{"formula": "LuRhH6", "sg": "R-3m", "xc": "SG4", "ΔEf [eV atom⁻¹]": -0.36}